First-principles data

Ba2SO [C2/m], P2/m order with 25% unlike pairs
functional: DFT (LDA)
remark: doubtful: it includes the strain energy of another functional's geometry
relative energy vs. Pnnm ordering: -41.72 meV per atom